Calculated properties

Formula & Functional & Remark & Result \\
\hline
Ir3Al on amorphous HfO2 & DFT (r2SCAN) & a learned potential made the glass & work function Φ of the detached electrode 4.57 eV; work of separation W$_{sep}$ without relaxation 2.61 J m⁻² \\
Os$_3$Hf on top of ZrO$_2$ & DFT (r2SCAN) & a learned potential made the glass & work function Φ of the detached electrode 3.81 eV; work of separation W$_{sep}$ without relaxation 3.52 J m⁻² \\
CrIr on amorphous HfSiO4 & DFT (r2SCAN) & a learned potential made the glass & work function Φ of the detached electrode 4.50 eV; work of separation W$_{sep}$ without relaxation 1.41 J m⁻² \\
SbTa on top of ZrO$_2$ & DFT (r2SCAN) & a learned potential made the glass & work function Φ of the detached electrode 4.43 eV; work of separation W$_{sep}$ without relaxation 0.454 J m⁻² \\
IrRh on top of Al$_2$O$_3$ & DFT (r2SCAN) & a learned potential made the glass & work function Φ of the detached electrode 4.86 eV; work of separation W$_{sep}$ without relaxation 1.40 J m⁻² \\
LaRh on top of HfO$_2$ & DFT (r2SCAN) & a learned potential made the glass & work function Φ of the detached electrode 2.69 eV; work of separation W$_{sep}$ without relaxation 2.69 J m⁻² \\
BaHf on top of ZrO$_2$ & DFT (r2SCAN) & a learned potential made the glass & work function Φ of the detached electrode 2.44 eV; work of separation W$_{sep}$ without relaxation 2.73 J m⁻² \\
ZnSi on top of Al$_2$O$_3$ & DFT (r2SCAN) & a learned potential made the glass & work function Φ of the detached electrode 4.21 eV; work of separation W$_{sep}$ without relaxation 1.20 J m⁻² \\
La on top of ZrO$_2$ & DFT (r2SCAN) & a learned potential made the glass & work function Φ of the detached electrode 2.82 eV \\
Mg on amorphous ZrO2 & DFT (r2SCAN) & a learned potential made the glass & work function Φ of the detached electrode 3.64 eV \\
Ag on amorphous HfO2 & DFT (r2SCAN) & a learned potential made the glass & work function Φ of the detached electrode 4.01 eV; work of separation W$_{sep}$ without relaxation 0.515 J m⁻² \\
CrHf on top of HfSiO$_4$ & DFT (r2SCAN) & a learned potential made the glass & work function Φ of the detached electrode 3.43 eV; work of separation W$_{sep}$ without relaxation 2.51 J m⁻² \\
Os on top of HfO$_2$ & DFT (r2SCAN) & a learned potential made the glass & work function Φ of the detached electrode 4.88 eV; work of separation W$_{sep}$ without relaxation 2.29 J m⁻² \\
Pt$_3$Nb on top of ZrO$_2$ & DFT (r2SCAN) & a learned potential made the glass & work function Φ of the detached electrode 4.68 eV; work of separation W$_{sep}$ without relaxation 2.22 J m⁻² \\
AgHf on top of Al$_2$O$_3$ & DFT (r2SCAN) & a learned potential made the glass & work function Φ of the detached electrode 3.78 eV; work of separation W$_{sep}$ without relaxation 1.55 J m⁻² \\
Be3Pt on amorphous ZrO2 & DFT (r2SCAN) & a learned potential made the glass & work function Φ of the detached electrode 4.04 eV; work of separation W$_{sep}$ without relaxation 3.41 J m⁻² \\